First-principles data

| Formula | Symmetry | System | Method | Remark | Result |
|---|---|---|---|---|---|
| bixbyite indium sesquioxide | - | Co in an interstitial position, dopant-favourable growth limit, μ_Co − μ_Co(elemental) = 0 eV | r²SCAN with HSE06 band edges | a lower state may be missing; not checked against measurements | formation energy (charge +2, Fermi level at VBM) -2.49 eV; formation energy (charge +1, Fermi level at VBM) -0.20 eV; formation energy (EF = Eg/2) 0.12 eV |
| amorphous In-Ga oxide (In:Ga = 1:1) | - | O atom (bonded to 1 In and 2 Ga; 3.75 Å from the defect) at interstitial H (charge -1; as H on metal; nearest metals In at 1.9 Å, In at 2.0 Å, Ga at 2.6 Å, In at 2.9 Å and Ga at 3.4 Å) | DFT-r2SCAN | not checked against measurements; a learned potential made the glass; usually not the lowest form at this charge; includes a lasting rearrangement of the glass; without the cell's charged background, about 0.2 eV higher per unit of positive charge; with the core hole its sign may differ | initial-state O 1s core-level binding energy shift relative to the O average in the defect-free film 0.36 eV; initial-state contribution to the O 1s binding energy shift, referenced to the same atom with no defect present -0.09 eV |
| a-InGaZnO4 | - | O atom (bonded to 1 In, 2 Ga and 1 Zn; 3.16 Å from the defect) at an O vacancy (charge 0; the missing O was bonded to 2 In and 1 Ga; nearest metals Ga at 1.7 Å, In at 1.9 Å, In at 2.7 Å, In at 3.5 Å and In at 3.6 Å) | LAK on r²SCAN geometries | such values missed their lab check; a learned potential made the glass | C_Q (e²qQ/h) of ¹⁷O 3.84 MHz |
| HfO2(s) | P21/c | etch reaction HfO2(s) + 4 iPrOH(g) → Hf(OiPr)4(g) + 2 H2O(g) | HSE06-D3(BJ)//r²SCAN+rVV10 | only r2SCAN+rVV10 has a lab check's verdict | overall energy of reaction per atom etched 1.80 eV |
| near-interface regular oxygen atom, a-HfO2 on a-InGaZn4O7 | - | 3.1 Å into the amorphous HfO2 from interface 2, total charge +1, reaction: O-H → H on another O, sought towards the channel's middle | HISS + transition-state theory with a kT/h prefactor | one path at one site in one model; the products have a lower arrangement; not checked against measurements | log10 k_−1 (k_−1 in s⁻¹, reverse step, ZPE-corrected) at 125 °C 11.0; log10 k_−1 (k_−1 in s⁻¹, reverse step, ZPE-corrected) at 400 °C 12.0 |
| amorphous In-Ga-Zn oxide (In:Ga:Zn = 5:1:6) | - | O atom (bonded to 1 Ga and 2 Zn; 2.43 Å from the defect) at an O vacancy holding one H (charge -1; as H on metal; the missing O was bonded to 1 In, 1 Ga and 2 Zn; nearest metals Zn at 1.9 Å, Ga at 1.9 Å, In at 2.2 Å, Zn at 2.3 Å and Zn at 3.4 Å) | DFT-r2SCAN | such values missed their lab check; a learned potential made the glass; it may ionize in a larger cell; metals trap two of the electrons, and in HSE06 such forms are almost never as stable as charge +1 | C_Q (e²qQ/h) of ¹⁷O 3.87 MHz; electric field gradient asymmetry parameter 0.46 |
| one Y adatom on free-standing monolayer h-BN with a four-atom hole (one N and its three neighbours) whose 6 rim atoms each carry one H | - | - | RPBE on r²SCAN+rVV10 geometries | not checked against measurements | barrier to cross the sheet from its landing position 1.04 eV; through-plane migration barrier across the sheet from the deepest site 0.91 eV |
| gas-phase ion-pair formation e⁻ + AlH(vinyl) → AlH⁺ + C2H3⁻ + e⁻ | - | - | CCSD(T)//ωB97X-D3(BJ) | not checked against measurements | 0 K thermochemical threshold energy 9.92 eV |
| CHF3/α-cristobalite SiO2(101), single-silanol density 4.9 nm⁻² | - | undissociated, 0.61 molecules/nm² | rev-vdW-DF2//r²SCAN+rVV10 | the same calculation in r2SCAN+rVV10 missed its lab check | electronic adsorption energy ΔE_ads, exothermic negative -0.25 eV |
| 2-atom ruthenium nucleus on the clean GaN(10-10) surface | - | lowest total energy among the structures sampled, no cluster-surface reaction | DFT-PBEsol | the same calculation in r2SCAN+rVV10 missed its lab check | cluster binding energy per atom vs. separated adatoms on the surface (positive = bound) 1.20 eV; energy cost of splitting off one atom as an isolated adatom 2.41 eV; formation energy per atom with respect to bulk metal 2.90 eV; cluster binding energy per atom with respect to atoms in vacuum (> 0 if bound) 4.86 eV |
| Ti (titanium) | P63/mmc | randomly distributed Si_Ti substitutional defects, 12.0 defects per 100 lattice sites | DFT-PBEsol | - | rms displacement u_rms of atoms from their lattice sites 0.17 Å; largest principal strain against the perfect crystal at equal volume (in any cell, uncertain by up to 2 points) 1.0 % |
| diamond cubic elemental silicon | Fd-3m | Be in an interstitial position, total magnetic moment 1 μB for q = +1 and 0 μB for q = 0, metastable configuration at q = 0 | DFT-HSE06 | such values missed their lab check | FWHM at 0 K of the luminescence from electron capture by a centre of charge +1 0.07 eV; emission linewidth at 0 K for hole capture by the 0 charge state 0.09 eV |